Simulation summary

Task: estimate the r2SCAN+rVV10 result for the reaction SiMe3(NHSiMe3) → C6H18NSi2* + H* (by C-H scission; SiMe3(NHSiMe3) = hexamethyldisilazane) on bare copper(111) (0.88 nm² cell) (remark: crowded by its periodic images).
Answer: Bader charge of the reacting C atom at the transition state -0.91 e and Bader charge of the reacting H atom at the transition state -0.12 e

Q: What does r2SCAN+rVV10 give for the etch step (*CH2)2(*O)SiF + HCl(g) → (*CH2)(*O)SiClF + *CH3 (HCl breaking the Si-C back bond; CH2 in place of two of the site's O neighbours) on α-cristobalite SiO2(101) with 4.9 ≡Si-OH per nm² (one OH per surface Si bearing it) (1.63 nm² cell)?
A: The Bader charge of the reacting C atom at the transition state is -1.02 e, the Bader charge of the reacting Si atom at the transition state is 3.12 e, the Bader charge of the reacting Cl atom at the transition state is -0.70 e and the Bader charge of the reacting H atom at the transition state is 0.01 e.

Q: What does r2SCAN+rVV10 give for the reaction NH2* → NH* + H* (decomposition of an adsorbed fragment; the group's H moves to a surface C atom that is two bonds from its site) at two neighbouring top atoms (C-NH2 and bare C) on 4H-SiC(000-1) that is otherwise covered with H (0.98 nm² cell)?
A: The Bader charge of the reacting C atom at the transition state is -2.44 e, the Bader charge of the reacting N atom at the transition state is -0.93 e and the Bader charge of the reacting H atom at the transition state is 0.31 e.

Task: estimate the r2SCAN+rVV10 result for the reaction Ru(EtCp)2 → C14H17Ru* + H* (by C-H scission; Ru(EtCp)2 = bis(ethylcyclopentadienyl)ruthenium) at a full inhibitor layer of ethanethiol (bound by EtSH → C2H5S* + ½ H2; 6.3 per nm²) on bare ruthenium(0001) (1.57 nm² cell) (remark: an unconfirmed saddle).
Answer: Bader charge of the reacting C atom at the transition state -0.14 e and Bader charge of the reacting H atom at the transition state -0.08 e

Q: What does r2SCAN+rVV10 give for the reaction SiMe3(NHSiMe3) → Si2C5H16N* + CH3* (SiMe3(NHSiMe3) = hexamethyldisilazane) on bare tungsten(110) (1.13 nm² cell)?
A: The Bader charge of the reacting C atom at the transition state is -0.84 e and the Bader charge of the reacting Si atom at the transition state is 2.76 e.

Task: estimate the r2SCAN+rVV10 result for the reaction Hf(NMe2)4 → C8H23HfN4* + H* (by C-H scission; Hf(NMe2)4 = tetrakis(dimethylamido)hafnium) at a full inhibitor layer of aniline (bound by aniline → C6H6N* + ½ H2; 2.6 per nm²), less one molecule per cell, on bare molybdenum(110) (1.54 nm² cell).
Answer: Bader charge of the reacting C atom at the transition state 0.20 e and Bader charge of the reacting H atom at the transition state -0.24 e